{"formula": "SnSi7", "sg": "#115", "xc": "SevenNet-0 (machine-learned potential)", "elastic constant C44 [GPa]": 43.04, "Poisson's ratio (Hill average)": 0.289, "Vickers hardness (empirical estimate) [GPa]": 5.752, "longitudinal speed of sound in a polycrystal [km/s]": 6.532, "transverse speed of sound in a polycrystal [km/s]": 3.558, "elastic Debye temperature [K]": 423.3}
{"formula": "C15 TiCo2", "case": "uniaxially strained by -3% along [001]", "xc": "DFT (PBEsol)", "density of states at the Fermi level [states/eV per atom]": 1.443, "energy relative to the unstrained cell [meV/atom]": 9.324, "uniaxial stress, positive in tension [GPa]": -7.951}